DFT results

An In atom (neighbours O at 2.02, 2.04, 2.12 and 2.13 Å; nearest metal Ga at 3.17 Å; 2.48 Å from the defect) at an O vacancy (charge +2; the missing O was bonded to 1 In, 2 Ga and 1 Zn; nearest metals Ga at 1.9 Å, Ga at 2.0 Å, Zn at 2.1 Å, In at 2.5 Å and Zn at 3.7 Å) in reduced-density amorphous InGaZnO₄ (ρ = 5.24 g cm⁻³) was studied in r2SCAN (remark: not checked against measurements; a learned potential made the glass; includes a lasting rearrangement of the glass; without the cell's charged background, about 0.2 eV higher per unit of positive charge; with the core hole its sign may differ), where its In 1s BE shift (initial state only) vs. mean In BE of the defect-free film equals 0.61 eV and its initial-state indium 1s core-electron binding energy minus that of the same atom without the defect equals 0.64 eV. An In atom (bonded to 6 O; to 5 O without the defect; 2.49 Å from the defect) at interstitial H (charge -1; as a hydroxyl; nearest metals In at 2.5 Å, In at 2.6 Å, Zn at 2.6 Å, Zn at 2.7 Å and In at 2.9 Å) in amorphous oxide with a metal composition of In:Ga:Zn = 5:1:6 was studied in r2SCAN (remark: not checked against measurements; a learned potential made the glass; it may ionize in a larger cell; metals trap two of the electrons, and in HSE06 such forms are almost never as stable as charge +1; includes a lasting rearrangement of the glass; without the cell's charged background, about 0.2 eV higher per unit of positive charge; with the core hole its sign may differ), where its In 1s BE shift (initial state only) vs. mean In BE of the defect-free film equals -0.41 eV and its initial-state indium 1s core-electron binding energy minus that of the same atom without the defect equals -0.57 eV. An In atom (bonded to 5 O; 3.00 Å from the defect) at interstitial H (charge -1; as H on metal; nearest metals In at 1.8 Å, Zn at 1.8 Å, In at 3.0 Å, Zn at 3.1 Å and Zn at 3.2 Å) in amorphous oxide with a metal composition of In:Ga:Zn = 2:1:2 was studied in r2SCAN (remark: not checked against measurements; a learned potential made the glass; usually not the lowest form at this charge; without the cell's charged background, about 0.2 eV higher per unit of positive charge; with the core hole its sign may differ), where its In 1s BE shift (initial state only) vs. mean In BE of the defect-free film equals 0.32 eV and its initial-state indium 1s core-electron binding energy minus that of the same atom without the defect equals 0.12 eV. Within r2SCAN, an In atom (bonded to 5 O; 3.04 Å from the defect) at an O vacancy (charge 0; the missing O was bonded to 3 In; nearest metals In at 1.5 Å, In at 1.8 Å, In at 3.0 Å, In at 3.6 Å and In at 3.7 Å) in amorphous In2O3 (remark: not checked against measurements; a learned potential made the glass; with the core hole its sign may differ) is found to have an In 1s BE shift (initial state only) vs. mean In BE of the defect-free film of 0.20 eV and an initial-state indium 1s core-electron binding energy minus that of the same atom without the defect of 0.38 eV. Within r2SCAN, an In atom (with a share of the trapped electrons; neighbours O at 2.08, 2.17, 2.34 and 2.34 Å; nearest metal In at 2.73 Å; 3.35 Å from the defect) at an O vacancy holding one H (charge -1; as H on metal; the missing O was bonded to 1 Ga and 3 Zn; nearest metals Zn at 1.7 Å, Zn at 1.8 Å, Zn at 2.3 Å, Ga at 2.8 Å and In at 3.5 Å) in amorphous oxide with a metal composition of In:Ga:Zn = 1:2:1 (remark: not checked against measurements; a learned potential made the glass; metals trap two of the electrons, and in HSE06 such forms are almost never as stable as charge +1; without the cell's charged background, about 0.2 eV higher per unit of positive charge; with the core hole its sign may differ) is found to have an In 1s BE shift (initial state only) vs. mean In BE of the defect-free film of 0.09 eV and an initial-state indium 1s core-electron binding energy minus that of the same atom without the defect of 0.21 eV. Within r2SCAN, an In atom (neighbours O at 2.10, 2.12, 2.12 and 2.18 Å; H at 1.75 Å; nearest metal In at 3.22 Å; 1.75 Å from the defect) at interstitial H (charge -1; as H on metal; nearest metals In at 1.8 Å, In at 1.9 Å, Zn at 2.9 Å, In at 3.0 Å and Zn at 3.4 Å) in amorphous ternary oxide containing indium and zinc in a mole ratio of 2 to 1 (remark: not checked against measurements; a learned potential made the glass; usually not the lowest form at this charge; without the cell's charged background, about 0.2 eV higher per unit of positive charge; with the core hole its sign may differ) is found to have an In 1s BE shift (initial state only) vs. mean In BE of the defect-free film of -0.01 eV and an initial-state indium 1s core-electron binding energy minus that of the same atom without the defect of -0.12 eV. An In atom (neighbours O at 2.09, 2.10 and 2.17 Å; H at 1.75 Å; nearest metal In at 3.42 Å; 1.75 Å from the defect) at interstitial H (charge -1; as H on metal; nearest metals In at 1.7 Å, In at 3.1 Å, In at 3.2 Å, Ga at 3.4 Å and Ga at 3.5 Å) in amorphous In-Ga-Zn oxide (In:Ga:Zn = 2:2:1) was studied in r2SCAN (remark: not checked against measurements; a learned potential made the glass; usually not the lowest form at this charge; includes a lasting rearrangement of the glass; without the cell's charged background, about 0.2 eV higher per unit of positive charge; with the core hole its sign may differ), where its In 1s BE shift (initial state only) vs. mean In BE of the defect-free film equals 0.08 eV and its initial-state indium 1s core-electron binding energy minus that of the same atom without the defect equals -0.19 eV. Within r2SCAN, an In atom (bonded to 5 O; 2.09 Å from the defect) at an O vacancy (charge +2; the missing O was bonded to 3 In and 1 Zn; nearest metals In at 2.1 Å, In at 2.2 Å, Zn at 2.4 Å, In at 2.8 Å and Zn at 3.5 Å) in amorphous In-Ga-Zn oxide (In:Ga:Zn = 1:1:2) (remark: not checked against measurements; a learned potential made the glass; includes a lasting rearrangement of the glass; without the cell's charged background, about 0.2 eV higher per unit of positive charge; with the core hole its sign may differ) is found to have an In 1s BE shift (initial state only) vs. mean In BE of the defect-free film of 0.41 eV and an initial-state indium 1s core-electron binding energy minus that of the same atom without the defect of 0.20 eV. An In atom (with a share of the trapped electrons; neighbours O at 2.06, 2.11, 2.22 and 2.36 Å; nearest metal In at 2.72 Å; 3.79 Å from the defect) at interstitial H (charge -1; as a hydroxyl; nearest metals Zn at 2.4 Å, Ga at 2.5 Å, Zn at 3.0 Å, In at 3.2 Å and Ga at 3.3 Å) in amorphous oxide with a metal composition of In:Ga:Zn = 4:2:3 was studied in r2SCAN (remark: not checked against measurements; a learned potential made the glass; it may ionize in a larger cell; metals trap two of the electrons, and in HSE06 such forms are almost never as stable as charge +1; includes a lasting rearrangement of the glass; without the cell's charged background, about 0.2 eV higher per unit of positive charge; with the core hole its sign may differ), where its In 1s BE shift (initial state only) vs. mean In BE of the defect-free film equals -0.04 eV and its initial-state indium 1s core-electron binding energy minus that of the same atom without the defect equals -0.22 eV. Within r2SCAN, an In atom (bonded to 5 O; 2.62 Å from the defect) at an O vacancy (charge +2; the missing O was bonded to 4 In; nearest metals In at 2.1 Å, In at 2.5 Å, In at 2.6 Å, In at 2.7 Å and Zn at 3.6 Å) in amorphous oxide with a metal composition of In:Ga:Zn = 2:1:1 (remark: not checked against measurements; a learned potential made the glass; without the cell's charged background, about 0.2 eV higher per unit of positive charge; with the core hole its sign may differ) is found to have an In 1s BE shift (initial state only) vs. mean In BE of the defect-free film of 0.13 eV and an initial-state indium 1s core-electron binding energy minus that of the same atom without the defect of 0.15 eV. An In atom (bonded to 5 O; 3.76 Å from the defect) at an O vacancy (charge 0; the missing O was bonded to 4 In; nearest metals In at 1.9 Å, In at 2.1 Å, In at 2.3 Å, In at 3.0 Å and Ga at 3.2 Å) in amorphous In-Ga oxide (In:Ga = 3:1) was studied in r2SCAN (remark: not checked against measurements; a learned potential made the glass; it may ionize in a larger cell; with the core hole its sign may differ), where its In 1s BE shift (initial state only) vs. mean In BE of the defect-free film equals 0.10 eV and its initial-state indium 1s core-electron binding energy minus that of the same atom without the defect equals -0.03 eV. An In atom (with a share of the trapped electrons; neighbours O at 2.12, 2.13, 2.22, 2.28 and 2.52 Å; nearest metal Zn at 2.67 Å; 1.97 Å from the defect) at an O vacancy (charge 0; the missing O was bonded to 2 In and 2 Zn; nearest metals In at 2.0 Å, Zn at 2.0 Å, Zn at 2.1 Å, In at 2.4 Å and Zn at 3.4 Å) in amorphous In-Zn oxide (In:Zn = 1:2) was studied in r2SCAN (remark: not checked against measurements; a learned potential made the glass; it may ionize in a larger cell; with the core hole its sign may differ), where its In 1s BE shift (initial state only) vs. mean In BE of the defect-free film equals 0.21 eV and its initial-state indium 1s core-electron binding energy minus that of the same atom without the defect equals 0.40 eV. An In atom (with a share of the trapped electrons; neighbours O at 2.12, 2.14 and 2.30 Å; nearest metal Ga at 2.71 Å; 2.6 Å from the defect) at an O vacancy holding one H (charge -1; as H on metal; the missing O was bonded to 1 Ga and 2 Zn; nearest metals Zn at 2.0 Å, Zn at 2.0 Å, Ga at 2.1 Å, In at 2.6 Å and Ga at 3.3 Å) in amorphous In-Ga-Zn oxide (In:Ga:Zn = 5:1:3) was studied in r2SCAN (remark: not checked against measurements; a learned potential made the glass; metals trap two of the electrons, and in HSE06 such forms are almost never as stable as charge +1; without the cell's charged background, about 0.2 eV higher per unit of positive charge; with the core hole its sign may differ), where its In 1s BE shift (initial state only) vs. mean In BE of the defect-free film equals 0.48 eV and its initial-state indium 1s core-electron binding energy minus that of the same atom without the defect equals -0.06 eV. An In atom (bonded to 5 O; to 6 O without the defect; 2.69 Å from the defect) at an O vacancy (charge 0; the missing O was bonded to 2 In and 2 Zn; nearest metals In at 1.4 Å, Zn at 2.1 Å, In at 2.7 Å, Zn at 3.2 Å and Zn at 3.3 Å) in amorphous ternary oxide containing indium and zinc in a mole ratio of 1 to 3 was studied in r2SCAN (remark: not checked against measurements; a learned potential made the glass; includes a lasting rearrangement of the glass; with the core hole its sign may differ), where its In 1s BE shift (initial state only) vs. mean In BE of the defect-free film equals 0.34 eV and its initial-state indium 1s core-electron binding energy minus that of the same atom without the defect equals 0.24 eV. An In atom (bonded to 6 O; 3.97 Å from the defect) at an O vacancy (charge 0; the missing O was bonded to 3 Ga; nearest metals Ga at 1.4 Å, Ga at 1.5 Å, Ga at 2.3 Å, Ga at 2.7 Å and Ga at 3.4 Å) in amorphous ternary oxide containing indium and gallium in a mole ratio of 1 to 5 was studied in r2SCAN (remark: not checked against measurements; a learned potential made the glass; includes a lasting rearrangement of the glass; with the core hole its sign may differ), where its In 1s BE shift (initial state only) vs. mean In BE of the defect-free film equals -0.39 eV and its initial-state indium 1s core-electron binding energy minus that of the same atom without the defect equals 0.19 eV. Within r2SCAN, an In atom (with a share of the trapped electrons; neighbours O at 2.18, 2.21, 2.27 and 2.55 Å; nearest metal In at 2.73 Å; 3.71 Å from the defect) at an O vacancy holding one H (charge -1; as H on metal; the missing O was bonded to 3 In and 1 Zn; nearest metals Zn at 1.6 Å, In at 2.1 Å, In at 2.2 Å, In at 3.6 Å and In at 3.7 Å) in amorphous In-Ga-Zn oxide (In:Ga:Zn = 4:1:1) (remark: not checked against measurements; a learned potential made the glass; it may ionize in a larger cell; metals trap two of the electrons, and in HSE06 such forms are almost never as stable as charge +1; includes a lasting rearrangement of the glass; without the cell's charged background, about 0.2 eV higher per unit of positive charge; with the core hole its sign may differ) is found to have an In 1s BE shift (initial state only) vs. mean In BE of the defect-free film of 0.48 eV and an initial-state indium 1s core-electron binding energy minus that of the same atom without the defect of 0.33 eV.